## tetragonal TaSiTe(001) (P4/nmm), slab: large
r²SCAN results
adsorption energy of F by r2SCAN: -0.08 eV

## cubic Ni₆PtO₈ (Fm3̄m)
r²SCAN results
largest atomic moment: 1.59 μB
magnetisation: 0.00 T
lead of parallel spins over the best other order: -151.3 meV per magnetic atom

## tetragonal CaMgGa₂ (I4̄2d)
r2SCAN+rVV10 results
calculated band gap: 0.00 eV

## monoclinic K₂S₁₁ (C2)
HSE results
calculated band gap: 2.45 eV

## Na2Ba3Sr3Ca2B6N12 (P-1), (01-1) surface
r²SCAN results
remark: may be polar
surface energy: 1.12 J/m²

## orthorhombic Nd₃Ni₂In₂Sn₅(010) (Cmmm), NM calculation
r²SCAN results
surface energy: 0.88 J/m²

## X2-scandium oxyorthosilicate (C2/c)
HSE results
formation energy: -3.44 eV per atom

## monoclinic In₆Se₇ (P2₁/m), neutral vacant indium site (VIn)
r2SCAN+rVV10 results
change of the net moment by a vacancy: 0.00 μB

## Mg2Ti2Ru (I4/mmm), (001) surface
r²SCAN results
work function: 3.02 eV

## tetragonal Ti₃TaRu₃Cu₂(110) (I4mm)
the study of adsorption in HSE06+D4 (starting from r2SCAN's structures) results
adsorption energy of H by HSE06+D4: -1.30 eV
adsorption energy of CO by HSE06+D4: -2.35 eV
adsorption energy of H less that of CO by HSE06+D4: 1.06 eV

## rhombohedral MgGeTe₂ (R3̄m)
r2SCAN+rVV10 results
net magnetic moment: 0.00 μB per atom

## tetragonal Sc₂GeTe(001) (P4/nmm)
r²SCAN results
work function: 3.81 eV

## orthorhombic YWN₃ (Pna2₁)
HSEsol results
net magnetic moment: 0.00 μB per atom

## trigonal Ti₂GeTe₂ (P3̄c1)
r2SCAN+D4 results
formation energy: -0.72 eV per atom

## rhombohedral ZnAl₄As₄Se (R3m)
r²SCAN results
bulk modulus: 73 GPa

## trigonal Ti₅N₆ (P3)
r²SCAN results
calculated band gap: 0.00 eV

## triclinic Ca₃(PO₄)₂ (tricalcium phosphate) (P1̄)
DD-r2SCANH results
calculated band gap: 9.20 eV

## cubic Ba₂RuTaO₆ (Fm3̄m), neutral vacant oxygen site (VO), O-rich regime
r²SCAN results
formation energy: 4.85 eV

## rhombohedral Sr₇Ta₂O₁₂ (R32)
r²SCAN results
volume: 15.6 Å³ per atom

## Lu6Y4Te15 (C2/m)
r²SCAN results
electronic permittivity by r2SCAN: 8.37

## Cs4Rb2C32Te9 (Pmm2)
r2SCAN+rVV10 results
net magnetic moment: 0.00 μB per atom

## orthorhombic CsCuMo₃O₁₀(101) (Pnma), on: cation
r2SCAN+U results
adsorption energy of CO on a metal or metalloid ion: -1.26 eV
adsorption energy of H2O on a metal or metalloid ion: -0.92 eV
adsorption energy of CO on a metal or metalloid ion less that of H2O: -0.34 eV

## trigonal MgSb₂O₆ (magnesium antimonate) (P321)
r2SCAN+rVV10 results
net magnetic moment: 0.00 μB per atom

## BaSrTiO4 (P4/nmm)
r²SCAN results
formation energy: -3.30 eV per atom
lab value: BaSrTiO4 (phase not stated): formation enthalpy -2276.1 kJ/mol

## triclinic La₂LuMgSi₂O₉F (P1)
r²SCAN results
bulk modulus: 98 GPa

## monoclinic CuZn₂InTe₂Se₂(101) (C2)
r2SCAN+rVV10 results
ionization potential: 5.18 eV

## Ca3Pt2 (P4/mbm)
GGA-PBEsol results
shear modulus: 29 GPa
Young's modulus: 75 GPa

## Ni3ZnAlSi5 (P3m1)
r²SCAN results
volume: 14.1 Å³ per atom

## triclinic KMg₁₅Zn₁₅GaTe₃₂ (P1)
HSEsol results
formation energy: -0.76 eV per atom

## monoclinic HfMo₇N₁₂ (Cm)
GGA-PBEsol results
formation energy: -0.66 eV per atom

## tetragonal Zn₄OTe₂S (I4̄)
HSE06+D3 results
calculated band gap: 1.76 eV

## Ba4Ni4SiO3(PO4)(P2O7)3 (P1)
r2SCAN+U results
bulk modulus: 61 GPa